BaMg9Zn2 (space group I41/amd) was studied in r²SCAN, where its abs(C_Q) for Zn equals 6.48 MHz and its highest ν_NQR(Zn) equals 1.74 MHz.